First-principles data

With GGA-PBEsol, we obtain for Cs6ZnSnTe6 in Cm (remark: doubtful) a directionally averaged hole effective mass (harmonic mean) of 4.029 m₀. With TPSS, we obtain for Bi1 O6 Pb2 Ta1 in Pmm2 a directionally averaged hole effective mass (harmonic mean) of 1.383 m₀. With GGA-PBEsol, we obtain for Mg1 O4 Zn3 in P3m1 (-3.6% biaxial strain in the (11-20) plane) a directionally averaged hole effective mass (harmonic mean) of 0.764 m₀, an elastic strain energy of 15.70 meV atom⁻¹ and a mean in-plane stress σ$_{∥}$ (positive = tensile) of -5.277 GPa. With GGA-PBEsol, we obtain for Ag1 Cl2 Cu1 in R3m a directionally averaged hole effective mass (harmonic mean) of 0.940 m₀, an elastic stiffness constant C$_{11}$ of 45.55 GPa, an elastic stiffness constant C$_{12}$ of 39.56 GPa, an elastic stiffness constant C$_{13}$ of 47.74 GPa and an elastic stiffness constant C$_{33}$ of 82.50 GPa. Calculations on ZrSnO4 in C2 (+0.5% biaxial strain in the (001) plane) with LDA (remark: doubtful) yield a directionally averaged hole effective mass (harmonic mean) of 4.241 m₀. Calculations on Ga1 Mg1 O4 Sc1 in R3m with GGA-PBE (remark: doubtful) yield a directionally averaged hole effective mass (harmonic mean) of 1.500 m₀. Calculations on O6 Si1 Sn2 Zr1 in Amm2 (on the lattice of Ge2ZrSiO6) with GGA-PBEsol yield a directionally averaged hole effective mass (harmonic mean) of 0.420 m₀. Calculations on Cl4 Cs1 In1 in P4$_{2}$/nmc (at 8 GPa) with GGA-PBE (remark: doubtful) yield a directionally averaged hole effective mass (harmonic mean) of 1.062 m₀. With rev-vdW-DF2, we obtain for MgGeO2 in C2/m (at 10 GPa) a directionally averaged hole effective mass (harmonic mean) of 0.613 m₀. Calculations on a two-dimensional crystal of S1 Sb4 Se5 (+1.6% uniaxial strain in its plane, at right angles to a shortest lattice vector, other dimensions held) with GGA-PBEsol yield a directionally averaged hole effective mass (harmonic mean) of 0.737 m₀, an elastic strain energy of 0.508 meV atom⁻¹ and a 2D uniaxial stress σ (positive in tension) of 0.409 N/m. Calculations on S3 Se1 Sn2 in P3m1 (-1% biaxial strain in the (0001) plane) with PBE+D3(BJ) yield a directionally averaged hole effective mass (harmonic mean) of 0.511 m₀, an elastic strain energy of 2.238 meV atom⁻¹ and a mean in-plane stress σ$_{∥}$ (positive = tensile) of -1.460 GPa. Calculations on B2 Ga1 P3 in Cmc2$_{1}$ with GGA-PBE (remark: doubtful: the gap is so narrow that the bands may be inverted) yield a directionally averaged hole effective mass (harmonic mean) of 0.328 m₀. With rev-vdW-DF2, we obtain for As1 I1 Pb1 Sr1 in R3m a directionally averaged hole effective mass (harmonic mean) of 0.642 m₀. Calculations on NaLi7O4 in R-3m with GGA-PBE yield a directionally averaged hole effective mass (harmonic mean) of 3.247 m₀. With GGA-PBE, we obtain for Cs2 I9 Na1 Pb3 in P-3m1 a directionally averaged hole effective mass (harmonic mean) of 0.167 m₀. With GGA-PBEsol, we obtain for Na$_{2}$H$_{3}$CO$_{4}$F in P2$_{1}$/m (+2% biaxial strain in the (010) plane, other dimensions held) (remark: doubtful) a directionally averaged hole effective mass (harmonic mean) of 5.955 m₀. With PBE+D3(BJ), we obtain for anti-Ruddlesden-Popper Sr4Sb2O in I4/mmm a directionally averaged hole effective mass (harmonic mean) of 0.262 m₀. Calculations on Al1 Ga1 O6 Sc2 in R3 (+1.2% biaxial strain in the (0001) plane) with LDA yield a directionally averaged hole effective mass (harmonic mean) of 1.000 m₀. With GGA-PBEsol, we obtain for Al3 Ga1 N4 in P-43m (+1.6% biaxial strain in the (001) plane, other dimensions held) a directionally averaged hole effective mass (harmonic mean) of 0.601 m₀, an elastic strain energy of 7.080 meV atom⁻¹ and a mean in-plane stress σ$_{∥}$ (positive = tensile) of 6.590 GPa. With LDA, we obtain for Mo3 S4 Se4 W1 in Cm a directionally averaged hole effective mass (harmonic mean) of 0.801 m₀. Calculations on S8 Se2 Sn4 Zr1 in P3m1 (+0.5% biaxial strain in the (0001) plane) with PBE+D3(BJ) yield a directionally averaged hole effective mass (harmonic mean) of 0.621 m₀, an elastic strain energy of 0.481 meV atom⁻¹ and a mean in-plane stress σ$_{∥}$ (positive = tensile) of 0.706 GPa. With GGA-PBEsol, we obtain for Mg1 O8 Zn7 in Cm (+1% uniaxial strain along [100]) a directionally averaged hole effective mass (harmonic mean) of 0.516 m₀, an elastic strain energy of 0.436 meV atom⁻¹ and a tension-positive uniaxial stress of 1.300 GPa. With r²SCAN, we obtain for Ge1 Li2 Mo1 O6 in R-3 (at 2 GPa) a directionally averaged hole effective mass (harmonic mean) of 1.921 m₀. With LDA, we obtain for Ge1 O6 Si2 in C2 (+1.6% uniaxial strain along [001], other dimensions held) (remark: doubtful) a directionally averaged hole effective mass (harmonic mean) of 3.466 m₀. With AM05, we obtain for Br2 Ca1 I1 K1 in Pmma (remark: doubtful) a directionally averaged hole effective mass (harmonic mean) of 1.008 m₀. Calculations on Fe3 In1 O6 in R3 with GGA-PBE yield a directionally averaged hole effective mass (harmonic mean) of 1.768 m₀ and a maximum atom-resolved spin moment of 3.716 Bohr magnetons. Calculations on O8 Ti3 Zr1 in C222 (+3% uniaxial strain along [001]) with LDA (remark: doubtful) yield a directionally averaged hole effective mass (harmonic mean) of 2.288 m₀. With LDA, we obtain for Cd7 S8 Zn1 in P3m1 (+1.6% biaxial strain in the (11-20) plane) a directionally averaged hole effective mass (harmonic mean) of 0.291 m₀, an elastic strain energy of 3.502 meV atom⁻¹ and a mean in-plane stress σ$_{∥}$ (positive = tensile) of 1.496 GPa. Calculations on Al6 As5 Sb1 in P3m1 (+1% biaxial strain in the (0001) plane, other dimensions held) with GGA-PBE yield a directionally averaged hole effective mass (harmonic mean) of 0.266 m₀, an elastic strain energy of 2.303 meV atom⁻¹ and a mean in-plane stress σ$_{∥}$ (positive = tensile) of 1.503 GPa. With PBE+D3(BJ), we obtain for W3MoS8 in Imm2 (-3% biaxial strain in the (010) plane, other dimensions held) a directionally averaged hole effective mass (harmonic mean) of 0.768 m₀, an elastic strain energy of 31.14 meV atom⁻¹ and a mean in-plane stress σ$_{∥}$ (positive = tensile) of -10.19 GPa. With GGA-PBE, we obtain for Ge1 O8 Si1 Zr2 in I-4 (remark: doubtful) a directionally averaged hole effective mass (harmonic mean) of 1.570 m₀. With GGA-PBE, we obtain for Ba1 O9 Sn1 Sr2 Ti2 in P3m1 (+3% biaxial strain in the (11-20) plane, other dimensions held) (remark: doubtful) a directionally averaged hole effective mass (harmonic mean) of 1.321 m₀.